Compound & Symmetry & System & Method & Remark & Result \\
\hline
Ni (nickel) & - & - & r2SCAN & doubtful: the average over energy may be far from the value at the Fermi level itself, and can even change the other way & DOS near E$_{F}$ (about ±0.4 eV) 2.115 states/eV per atom \\
Ti7C3N4 & I4mm & +3% biaxial strain in the (001) plane & r2SCAN & - & DOS near E$_{F}$ (about ±0.4 eV) 0.337 states/eV per atom; strain energy per atom 31.06 meV atom⁻¹; mean in-plane stress (negative in compression) 16.08 GPa \\